With r2SCAN+rVV10, we obtain for the band of the Si-O stretch of OH bonded to Si (one mode per cell) at the reacting site after the step O-H* + SiPh(OMe)3 → O-SiPh(OMe)2* + MeOH on amorphous SiO₂ with 4.1 OH/nm² (slab model with a cell area of 1.5 nm²) (remark: not checked against measurements; one small patch, and a learned potential made the glass; the product may have lower forms) an IR band intensity per simulation cell (electric field along the surface normal) of 42 km/mol.
Calculations on atomic O on a single HfS₂ sheet (1T polytype, isolated adatom) with GGA-PBEsol (remark: not checked against measurements; the adatom is metastable, as it's lower once it enters or rearranges the surface) yield an atomic adsorption energy with respect to the isolated atom (negative means binding) of -4.402 eV.
Calculations on the reaction Ir(cod)(Cp)* → Ir(Cp)* + cod* on Ir(211) (cod: 1,5-cyclooctadiene) with rev-vdW-DF2 (remark: this method missed its lab check; the barrier may be far too high, as the path may not begin at the reactant's lowest pose; only an estimate, as no saddle converged) yield a TS energy vs. gas-phase reactant of 0.83 eV.
With PBEsol ΔSCF on r2SCAN+rVV10 geometries, we obtain for a surface Zn atom (bonded to 3 O, and to 2 O of the adsorbate; level with the adsorbate-free surface's top heavy atom) beside reacted acetylacetone (enol) (split into C5H7O2 (on Zn) and H (on O)) on bare (101̄0) facet of hexagonal wurtzite ZnO (surface coverage 0.75 nm⁻²) (remark: its calibration, in a metal, may not carry over; other products may be lower) an E_B(Zn 2p3/2) (adsorbate-free surface E_vac = 0, calibrated to one experimental line) of 1026.36 eV.
Calculations on a Ge dangling bond (backed by three Si) near the interface of SiO2 on relaxed Si0.75Ge0.25(001) (0.5 Å into the Si0.75Ge0.25 from interface 2, total charge 0, reaction: Ge• + HF → Ge-F + H) with HSE06 (remark: one path at one site in one model; the released atom ends up bonded, not free; the products have a lower arrangement; not checked against measurements) yield a relative energy of the final state (zero: separated neutral dangling bond and HF gas molecule) of 0.08 eV.
Calculations on an added O atom (bonded to 6 W at 1.96 to 2.68 Å; 3.6 Å into the electrode from the electrode's outer plane) at interstitial O (3.6 Å into the electrode from the electrode's outer plane) in a stack of metal-insulator-metal stack (amorphous SiO₂, W(110) electrodes, O excess of 1.8 atoms/nm²) with PBEsol ΔSCF on r2SCAN geometries (remark: atoms' shifts narrowly missed their lab check; one small model of the interface; the stack has a lower, rebuilt form; the shift's zero is unsure by a few tenths of an eV; includes this model's interface dipole) yield an O 1s XPS chemical shift from the mean binding energy 3–5.5 Å from the metal electrode in defect-free amorphous SiO₂ of -0.29 eV, an O 1s binding-energy shift excluding final-state screening, referenced to the average 3 to 5.5 Å from the metal in amorphous SiO₂ without the defect of 1.91 eV and a final-state binding-energy shift ΔE_final of O 1s w.r.t. the site average in pristine a-SiO₂ at a distance of 3 to 5.5 Å from the metal of -2.20 eV.
Calculations on an ordered monolayer of the thiol C6H5F9S (R-SH → RS* + ½ H2, R = 1H,1H,2H,2H-perfluorohexyl) on bare Ta(110) surface (areal density 2.61 nm⁻², 1-molecule supercell) with BEEF-vdW on rev-vdW-DF2 geometries (remark: not checked against measurements) yield a per-molecule reaction energy ΔE_r (from the uncoated surface and gaseous reactant, ΔE_r < 0 favorable) of -3.06 eV and a bare-surface work function Φ_0 of 5.01 eV.
With r2SCAN+rVV10, we obtain for the band of the symmetric N-H stretch of weakly hydrogen-bonded NH2 bonded to Si (one mode per cell) at the reacting site after the step N-HfCl3* + N2H4 → N-HfCl2(NHNH2)* + HCl (earlier: HfCl4 binds at N-H and loses Cl as HCl) on NH₂/NH-terminated β-Si₃N₄(0001) (6.0 NH₂ nm⁻², 6.0 NH nm⁻²) (slab model with a cell area of 1.5 nm²) (remark: not checked against measurements; the product may have lower forms) an IR band intensity per simulation cell (electric field along the surface normal) of 4.5 km/mol.
Calculations on the reaction WOF4* → WOF3* + F* on Si-terminated tetragonal WSi2(112) precovered with 18.5 W per nm² (1.24 nm² cell) with rev-vdW-DF2 (remark: this method missed its lab check on clean surfaces' barriers; an adsorbed state may be short-lived; it may split as it lands; the layer is metastable; only an estimate, as no saddle converged) yield an activation energy from the adsorbed reactant of 0.01 eV.
Calculations on an As vacancy close to the interface between Al₂O₃ and the As-terminated GaAs(001) surface (6.5 Å into the GaAs from interface 1, the upper As-terminated (001) face of GaAs against Al2O3, at a site bonded to 4 Ga) with TASK (remark: one site in one model; not converged with the cell's size; the same calculation in HSE06 missed its lab check) yield a defect effective U parameter centered on charge state 0 of 0.03 eV.
With PBE0-D3(BJ)/SMD//B3LYP-D4 with no outer waters, we obtain for the aqueous conversion of [Zr(C3H4O3)(H2O)6]²⁺ (square antiprismatic, singlet, ligand bound by 1 alcohol O and 1 carboxyl O) to [Zr(C3H5O3)(OH)(H2O)5]²⁺ (dodecahedral, singlet, ligand bound by 1 alcohol OH and 1 carboxyl O, protonated at coordinated alcohol O) (balanced by liquid water; ligand, in any protonation state: L-lactate) (remark: not checked against measurements) a Gibbs energy change under standard-state conditions at 25 °C of 9.6 kJ mol⁻¹.
With r²SCAN, we obtain for an O atom (bonded to 2 Ga and 1 Zn; 3.68 Å from the defect) at interstitial H (charge -1; as a hydroxyl; nearest metals Zn at 2.3 Å, Zn at 2.4 Å, Ga at 2.6 Å, Zn at 2.9 Å and Ga at 2.9 Å) in Ga-Zn-O in the amorphous phase (Ga:Zn at. ratio 1:1) (remark: such values missed their lab check; a learned potential made the glass; metals trap two of the electrons; includes a lasting rearrangement of the glass) an electric quadrupole coupling constant C_Q of the O-17 nucleus of 5.53 MHz and a η (EFG) of 0.48.
Calculations on sodium diffusing by the vacancy mechanism in nickel disilicide (Fm3̄m) (substitutional on the Si site, paired with V_Si) with RPBE on r2SCAN geometries (remark: not checked against measurements; activation energies built on it missed their lab check) yield an E_m (3D) of 1.40 eV and a maximum saddle-point energy of the dopant-moving jumps, with the lowest dopant–vacancy pair as zero of 1.40 eV.
With G0W0@ωB97X-D3(BJ)//ωB97X-D3(BJ), we obtain for gaseous La(OEt)3 (name: triethoxolanthanum) (remark: not checked against measurements) a binding energy of occupied level 1 counted down from the HOMO, degenerate levels counted once of 9.3 eV, a binding energy of occupied level 2 counted down from the HOMO, degenerate levels counted once of 9.6 eV, a binding energy of occupied level 3 counted down from the HOMO, degenerate levels counted once of 9.7 eV, a binding energy of occupied level 4 counted down from the HOMO, degenerate levels counted once of 12.7 eV, a binding energy of occupied level 5 counted down from the HOMO, degenerate levels counted once of 13.0 eV and a binding energy of occupied level 6 counted down from the HOMO, degenerate levels counted once of 13.4 eV.
With r2SCAN+rVV10//rev-vdW-DF2, we obtain for CH₃OH adsorbed on the (0001) face of ruthenium with an existing adlayer of 2.5 acac/nm² (1.59 nm² cell, acac: acetylacetonate) (remark: the same calculation in rev-vdW-DF2 missed its lab check on clean surfaces) an energy of adsorption (negative = exothermic) of -1.01 eV.
Calculations on the beryllium-nitrogen pair (Be_Si–N_C) in 4H-carborundum (P6₃mc) (4H polytype, charge 0, spin 1/2, on the hexagonal site of C and the hexagonal site of Si, about Cs symmetry, nucleus: Si with 4 C at 1.86 to 1.89 Å, 1.86 Å from the atom with the most spin) with r2SCAN on HSE06 geometries (remark: the isotropic part lacks core polarization) yield a ²⁹Si a_iso of 22.6 MHz and a b(²⁹Si) (A∥ = a + 2b) of 0.40 MHz.